{"compound": "SiTe2O8", "space_group": "P2", "system": "(001) surface", "method": "r2SCAN", "remark": "may be polar", "surface energy σ [J/m^2]": 1.5}
{"compound": "Gd2SbO2", "space_group": "Cmce", "system": "temperature: 300", "method": "Boltzmann equation in the hybrid HSE06", "average frequency-normalised phonon broadening at 300 K at the HSE06 level [%]": 1.3, "relative coherence contribution to the lattice thermal conductivity at 300 K (BTE, HSE06) [%]": 6.31}
{"compound": "orthorhombic AlGa2P3", "space_group": "Pmma", "method": "r2SCAN", "E_f [eV per atom]": -0.5}
{"compound": "ZrSn2Se4", "space_group": "Pbam", "system": "(130) surface", "method": "r²SCAN+rVV10", "surface energy σ [J/m^2]": 0.2}
{"compound": "rhombohedral Be7Ni12", "space_group": "R-3", "method": "r2SCAN", "E_f [eV per atom]": -0.2}
{"compound": "half-Heusler HfPdSn", "method": "r²SCAN with the gap of HSE06, with independent particles", "film extinction coefficient at 365 nm": 3.09, "film RI at 365 nm": 3.78}
{"compound": "HgSe2", "space_group": "Pa-3", "system": "(210) surface", "method": "r²SCAN+rVV10", "surface energy σ [J/m^2]": 0.3}
{"compound": "rhombohedral OSn", "space_group": "R3", "system": "(2-1-13) slab", "method": "r²SCAN+rVV10", "surface energy σ [J/m^2]": 0.6}
{"compound": "orthorhombic AgGaHg2Te4", "space_group": "Pmn21", "method": "r²SCAN+rVV10", "r2SCAN-BTE phonon thermal conductivity at 300 K, maximised over all directions [W/mK]": 0.51}
{"compound": "cubic CaCo4Cu3O12", "space_group": "Im-3", "method": "r2SCAN", "remark": "the magnetic order is undecided", "total magnetic moment per atom [μB per atom]": 0.1}
{"compound": "tetragonal BaBiF4Sr2", "space_group": "P4/mmm", "system": "(100) slab", "method": "r2SCAN", "surface energy σ [J/m^2]": 0.5}
{"compound": "LaY2Pt3Sb3", "space_group": "P3m1", "method": "Meep, on r²SCAN with the gap of HSE06", "extinction ratio of the wire grid at 365 nm [dB]": 25.7, "transmission of the wire grid at 365 nm [%]": 65}
{"compound": "monoclinic Ba2KNb2O12RbTi2", "space_group": "Pm", "method": "r²SCAN, of the electrons alone, at long wavelengths", "Δn": 0.116, "index of refraction (n)": 2.248}
{"compound": "rhombohedral Li4Nb3O12Ta", "space_group": "R3", "method": "r2SCAN", "E_f [eV per atom]": -2.8}
{"compound": "cubic S4Sn3", "space_group": "Pm-3m", "method": "r²SCAN+rVV10, for the best-conducting or the mean polarisation", "remark": "above a zero of ε1 at 1.84 eV that is too damped to count", "energy of the lowest-lying plasmon mode for the most conducting or the mean polarization [eV]": 17.31}
{"compound": "tetragonal GeSi13Ta3W4", "space_group": "I4mm", "system": "(107) slab", "method": "r²SCAN+rVV10", "surface energy σ [J/m^2]": 2.5}
{"compound": "orthorhombic InSbTe", "space_group": "Pnma", "system": "(201) slab", "method": "r²SCAN+rVV10", "remark": "may be polar", "surface energy σ [J/m^2]": 0.5}
{"compound": "cubic Ba3KO12Ta4", "space_group": "Im-3m", "method": "r2SCAN", "ρλ product [10⁻¹⁶ Ω m²]": 18.0, "ρ × λ (best axis) [10⁻¹⁶ Ω m²]": 18.0, "resistivity–mean free path product along the least favorable axis [10⁻¹⁶ Ω m²]": 18.0, "current spin polarization (I_maj − I_min)/(I_maj + I_min) [%]": 0.00}
{"compound": "ScZr3MoTc7", "space_group": "Cm", "method": "isotropic Eliashberg theory in r²SCAN", "T_c (isotropic Migdal–Eliashberg) [K]": 15.5}
{"compound": "CuPt2TiO7", "space_group": "P-1", "method": "HSE06", "remark": "the magnetic order is undecided", "highest magnetic moment on any atom [μB]": 0.75, "magnetisation μ_0M [T]": 0.00, "magnetic energy difference ΔE = E_other − E_FM (lowest-energy other order) [meV per magnetic atom]": 0.0}
{"compound": "triclinic S5V2", "space_group": "P1", "system": "(10-1) slab", "method": "r2SCAN", "surface energy σ [J/m^2]": 0.2}
{"compound": "hexagonal HfLiS2", "space_group": "P63/mmc", "method": "r2SCAN", "rms Fermi velocity [10⁵ m/s]": 3.02, "ħω_p,a [eV]": 3.47, "unscreened plasma frequency along b [eV]": 3.47, "c-axis plasma energy ħω_p [eV]": 1.28}
{"compound": "Ba2Sn3O8", "space_group": "C2/m", "method": "r2SCAN", "r2SCAN-BTE phonon thermal conductivity at 300 K, maximised over all directions [W/mK]": 8.08}
{"compound": "Gd3ScO6", "space_group": "P21/c", "method": "r2SCAN", "density [g cm⁻³]": 7.45, "decomposition energy (negative if stable) [meV atom⁻¹]": 69, "cohesive energy [eV per atom]": 7.01}